Simulation summary

Compound & Functional & Remark & Result \\
\hline
C2/c Ta2O5(111) on Im-3m W(100) & r2SCAN+rVV10 & an idealized interface; this method failed its lab check & reciprocal of the relaxed-ion interface capacitance per unit area 0.0 m²/F; relaxed-ion equivalent oxide thickness change ΔEOT 0.0 angstrom \\
Ni(001) on O-ended PdCoO2(0001) (delafossite structure) & r2SCAN+rVV10 & - & work of separation (WoS) 3.93 J m⁻²; work of adhesion (capped at twice the metal surface energy) 3.93 J m⁻²; θ$_c$ 70 °; interfacial distance 1.75 angstrom \\
NaNbO$_3$/LaAl$_x$Sc$_{1-x}$O$_3$ (x = 0.25) heterostructure, strained to NaNbO$_3$ (001) & a dielectric-dependent hybrid + spin-orbit coupling & - & valence band offset ΔE$_v$ (positive if lower in the second layer) -0.208 eV; calculated band gap of the first layer 3.531 eV; calculated band gap of the second layer 6.272 eV \\
I222 Ag2BaSnSe4 (100) covered by Pnnm NiSb2 (110) & r2SCAN+rVV10 & - & shortest film–substrate distance 2.37 angstrom; interface dipole barrier -0.06 eV \\
Pd5In3 on AlN(0001) & r2SCAN with HSE06 band edges & this method failed its lab check & electron Schottky barrier 2.61 eV; hole Schottky barrier 3.00 eV \\
C2/m HgCdO2(100) on Fm-3m GeTe(100) & r2SCAN+rVV10 & - & work of interfacial separation 0.71 J m⁻²; shortest film–substrate distance 1.79 angstrom; interface dipole barrier 0.01 eV \\
GaN/Ti$_x$Si$_{1-x}$O$_2$ (x = 0.6) interface & r2SCAN with hybrid band edges & a learned potential made the glass; this method failed a lab check: barrier for electrons & conduction-band offset ΔE$_c$ (insulator relative to the semiconductor) 1.496 eV \\
monolayer Bi$_2$Se$_3$ stacked on monolayer WSe$_2$ & r2SCAN+rVV10 & unreliable, as it has next to no gap & binding energy E$_b$ 15.30 meV Å⁻²; interlayer distance 3.453 angstrom \\
InAs/Hf$_x$Si$_{1-x}$O$_2$ (x = 0.9) interface & DFT (r2SCAN) & a learned potential made the glass; this method failed its lab check & insulator density 8.129 g/cc; insulator's high-frequency relative permittivity ε$_∞$ 3.819 \\
P6/mmm YSi$_2$ (10-10)/P4/nmm LaSF (001) & r2SCAN+rVV10 with HSE06 band edges & this method failed a lab check: a barrier's change between two metals on one substrate & electron Schottky barrier 0.00 eV; hole Schottky barrier 2.36 eV \\
P-4m2 AlGaAs$_2$ (100) [zincblende (110)]/Fm-3m MgO (100) heterojunction & r2SCAN+rVV10 with HSE06 band edges & - & valence band offset ΔE$_v$ (positive if lower in the substrate) 3.20 eV; conduction band offset ΔE$_c$ (positive if lower in the substrate) -1.74 eV \\
Pna21 CdP2(100) on Ia-3 Y2O3(110) & r2SCAN+rVV10 with HSE06 band edges & - & valence band offset ΔE$_v$ (positive if lower in the substrate) 2.42 eV; conduction band offset ΔE$_c$ (positive if lower in the substrate) -1.14 eV \\